Computed values

TbPdSb (space group P63mc, no. 186)
functional: PBE
remark: 4f moments left out
net spin moment: 0.0 μB/atom

Tl4InTe3 (space group P1, no. 1)
functional: PBEsol
net spin moment: 0.0 μB/atom

BaAgVO4 (space group P-3m1, no. 164)
functional: r²SCAN+U
net spin moment: 0.0 μB/atom

inverse Heusler TiFe2Co
functional: PBE
net spin moment: 1.2 μB/atom

K3Au3P2 (space group R-3m, no. 166)
functional: r²SCAN+rVV10
net spin moment: 0.0 μB/atom

LiBaRh (space group R-3m, no. 166)
functional: r²SCAN
remark: the magnetic order is undecided
net spin moment: 0.0 μB/atom

MnNb2O6 (space group C2/m)
functional: r²SCAN+U
net spin moment: 0.0 μB/atom

MnI2·4H2O (space group P4/m, no. 83)
functional: r²SCAN+rVV10
net spin moment: 0.0 μB/atom

Li3Fe4S7 (space group R3, no. 146)
functional: r²SCAN
net spin moment: 0.0 μB/atom

CsV2F6 (space group Imma)
functional: r²SCAN+rVV10
net spin moment: 0.6 μB/atom

Ba2AgO3 (space group Immm)
functional: HSE06
net spin moment: 0.0 μB/atom

Ag4SO4 (space group I-4, no. 82)
functional: r²SCAN+D4
net spin moment: 0.0 μB/atom

UO3 (uranyl oxide) (space group P2/m, no. 10)
functional: r²SCAN+rVV10
net spin moment: 0.0 μB/atom

Mo2RuSb7 (space group I4/mmm, no. 139)
functional: r²SCAN
net spin moment: 0.0 μB/atom

Cs2K4Fe2O5 (space group C2/m)
functional: r²SCAN
net spin moment: 0.0 μB/atom

rhombohedral titanium(III) fluoride (space group R-3c, no. 167)
functional: r²SCAN
net spin moment: 0.2 μB/atom